| formula | case | method | remark | result |
|---|---|---|---|---|
| OH-terminated α-cristobalite SiO2(101) with 4.9 single Si-OH groups per nm² | band of the bend of OH bonded to Si (mixed with the motion of the slab's own bonds; Si-O stretch of OH bonded to Si; the higher in wavenumber of 2 such; 3 modes per cell) at the reacting site before the step O-H* + Mo(NtBu)2(NMe2)2 → O-Mo(NtBu)2(NMe2)* + HNMe2, 1.6 nm² per periodic cell | GGA-PBEsol | not checked against measurements | IR band intensity per simulation cell (electric field along the surface normal) 31 km/mol |
| otherwise H-covered Ge(110) | band of the antisymmetric deformation of GeH3 bonded to Ge (2 modes per cell) at the reacting site after the step GeH4(g) → GeH3* + H* (at two bonded surface atoms (bare Ge and bare Ge)), 1.4 nm² cell | GGA-PBEsol | not checked against measurements; the product may have lower forms | IR band intensity per simulation cell (electric field along the surface normal) 3.4 km/mol |
| Si(001)-(2×1) slab with the remaining surface sites passivated by hydrogen | band of the umbrella of SiH3 bonded to Ge (one mode per cell) at the reacting site after the step SiH3Cl(g) → SiH3* + Cl* (at the two atoms of one dimer (bare Ge and bare Ge)), 2.4 nm² per periodic cell | r²SCAN+rVV10 | not checked against measurements; this method's intensities are noisy on Si and Ge, and weak ones by twofold or more; the product may have lower forms | IR band intensity per simulation cell (electric field along the surface normal) 130 km/mol |
| clean AlN(10-10) | band of the N-H stretch of NH bonded to Al and N (one mode per cell) at the reacting site after the step N2H4(g) → N2H3* + H* (at two bonded surface atoms (bare Al and bare N)), 1.2 nm² per periodic cell | GGA-PBEsol | not checked against measurements; the product may have lower forms | IR band intensity per simulation cell (electric field along the surface normal) 0.3 km/mol |
| Cl-terminated Si0.5Ge0.5(100)-(2×1) (one Cl per dimer atom) | band of the Si-Cl stretch of Cl bonded to Si (mixed with the motion of the slab's own bonds; 4 modes per cell), 1.2 nm² per periodic cell | rev-vdW-DF2 | not checked against measurements; one random arrangement of the alloy | IR band intensity per simulation cell (electric field along the surface normal) 53 km/mol |
| clean Ru(0001) surface | band of the Ru-S stretch of S bonded to C and three Ru (the lower in wavenumber of 2 such; one mode per cell) at the reacting site after the step EtSH → SEt* + H* (EtSH dissociates at a bond to H), 1.0 nm² per periodic cell | GGA-PBEsol | not checked against measurements; the product may have lower forms | IR band intensity per simulation cell (electric field along the surface normal) 0.0 km/mol |
| clean (-111) facet of m-HfO2 | band of the C-H stretch of CH3 bonded to N (the 3rd highest in wavenumber of 3 such; one mode per cell) at the reacting site after the step SiMe3(NMe2) → SiMe3* + NMe2*, 1.3 nm² per periodic cell | GGA-PBEsol | not checked against measurements; the product may have lower forms; rough, from few k-points | IR intensity per cell summed over both in-plane directions 32 km/mol |
| NH2/NH-terminated β-Si3N4(0001) (6.0 NH2 nm⁻², 6.0 NH nm⁻²) | band of the symmetric N-H stretch of weakly hydrogen-bonded NH2 bonded to Si (5 modes per cell) at the reacting site before the step N-H* + Hf(NEtMe)4 → N-Hf(NEtMe)3* + HNEtMe, 1.5 nm² per periodic cell | GGA-PBEsol | not checked against measurements | IR band intensity per simulation cell (electric field along the surface normal) 10 km/mol |
| amorphous Al2O3 with 7.2 OH per nm² | band of the bend of OH bonded to three Al (the higher in wavenumber of 2 such; one mode per cell), 1.1 nm² cell | r²SCAN+rVV10 | not checked against measurements; one small patch, and a learned potential made the glass | IR band intensity per simulation cell (electric field along the surface normal) 0.0 km/mol |
| hydroxylated wz-ZnO(0001) with 5.6 OH per nm² in bridging positions | band of the bend of OH bonded to three Zn (mixed with the bend of OH bonded to Mo and Zn; the lower in wavenumber of 2 such; one mode per cell) at the reacting site after the step O-H* + MoO2Cl2 → O-MoO2Cl* + HCl, 1.1 nm² per periodic cell | GGA-PBEsol | not checked against measurements; the slab has an unscreened polarization field; the product may have lower forms; rough, from few k-points | IR intensity per cell summed over both in-plane directions 30 km/mol |
| (0001) surface of GaN with three quarters of the outermost gallium atoms bonded to NH2 and the remainder to NH3 | band of the less bonded N-H stretch of hydrogen-bonded NH2 bonded to Ga (3 modes per cell), 1.0 nm² per periodic cell | GGA-PBEsol | not checked against measurements; the slab has an unscreened polarization field | IR band intensity per simulation cell (electric field along the surface normal) 0.0 km/mol |
| amorphous Si2N2O surface terminated with 1.7 NH2, 3.4 OH and 3.4 NH groups per nm² | band of the Si-O stretch of OH bonded to Si (mixed with the motion of the slab's own bonds; the higher in wavenumber of 2 such; 3 modes per cell), 1.2 nm² per periodic cell | rev-vdW-DF2 | not checked against measurements; one small patch, and a learned potential made the glass | IR band intensity per simulation cell (electric field along the surface normal) 140 km/mol |
| clean Si0.75Ge0.25(001)-2×1 | band of the antisymmetric Si-H stretch of SiH3 bonded to Si (one mode per cell) at the reacting site after the step SiH4(g) → SiH3* + H* (at the two atoms of one dimer (bare Si and bare Si)), 2.4 nm² per periodic cell | GGA-PBEsol | not checked against measurements; the product may have lower forms | IR band intensity per simulation cell (electric field along the surface normal) 0.8 km/mol |